DFT results

1. NaCl-type scandium monosulphide, Ni$_\text{Sc}$ center, 1 out of 16: PBEsol DOS near E$_{F}$ (about ±0.4 eV) 0.483 states/eV per atom
2. rhombohedral La$_{3}$AlN [R$\bar{3}$m], As$_\text{N}$ center, 1 out of 7: r2SCAN DOS near E$_{F}$ (about ±0.4 eV) 0.520 states/eV per atom
3. orthorhombic HfFeB$_{4}$ [Cmmm], Vac$_\text{B}^{0}$ center (site 3 of 3), 24 atoms/cell: r2SCAN+rVV10 DOS near E$_{F}$ (about ±0.4 eV) 0.327 states/eV per atom
4. PuNi5 [P6/mmm], Au substituting for Ni (6-fold site), 1 in 30: r2SCAN DOS near E$_{F}$ (about ±0.4 eV) 1.232 states/eV per atom, spin polarisation near the Fermi level 5.69 %, total spin magnetic moment of the cell 36.95 μB, largest on-site spin moment 4.420 μB
5. orthorhombic Hf$_{2}$Zn$_{3}$Al$_{3}$ [Pmmm], Ni$_\text{Zn}$ center (next to 4 Al, 4 Hf and 4 Zn), 1 out of 12: PBEsol (remark: doubtful: the average over energy may be far from the value at the Fermi level itself, and can even change the other way) DOS near E$_{F}$ (about ±0.4 eV) 0.320 states/eV per atom
6. trigonal Ba$_{3}$Ti$_{2}$MoO$_{9}$ [P$\bar{3}$m1], Vac$_\text{Ba}^{0}$ center (site 1 of 2), 30 atoms/cell: HSE06 DOS near E$_{F}$ (about ±0.4 eV) 0.219 states/eV per atom
7. tetragonal CrTi$_{2}$ZrN$_{4}$ [P4/mmm], Ti$_\text{Zr}^{0}$ center, 32 atoms/cell: AM05 DOS near E$_{F}$ (about ±0.4 eV) 0.442 states/eV per atom, spin polarisation near the Fermi level 6.27 %, largest on-site spin moment 2.563 μB
8. orthorhombic Ta$_{2}$Pd [Fmmm]: PBEsol DOS near E$_{F}$ (about ±0.4 eV) 0.760 states/eV per atom